melt-quenched amorphous InGaZnO₄ (quench rate 3 K/ps), O atom (neighbours Ga at 1.97 Å (which has 3 O), In at 2.20 Å (5 O), In at 2.23 Å (4 O), In at 2.37 Å (6 O); 2.64 Å from the defect) at an O vacancy (charge +1; the missing O was bonded to 1 In, 1 Ga and 2 Zn; nearest metals Ga at 1.8 Å, Zn at 1.9 Å, In at 2.5 Å, Zn at 2.8 Å and Ga at 3.6 Å); HSE06 on r2SCAN geometries (remark: a learned potential made the glass; it may ionize in a larger cell; this form is never the stable one in HSE06); N_s↑ − N_s↓ in the atom's PAW sphere: 0.011 electrons; p-projected spin density integrated over the atomic PAW sphere: 0.041 electrons